r²SCAN+U run on Na2NiInO4 (P2/m) finished: computed Eg = 0.00 eV